Q: What does r²SCAN give for monoclinic Ca2Rh2Si in #15?
A: The ρλ along the worst axis is 53.7 ×10⁻¹⁶ Ω m².

Task: estimate the r²SCAN result for monoclinic Zr3AgGa3 in #12.
Answer: incompressibility 123 GPa